DFT results

- tetragonal Fe<sub>7</sub>Ga (No. 139), under biaxial strain of +1.5% in the (110) plane: AM05 magnetic moment per atom 2.07 μ_B/atom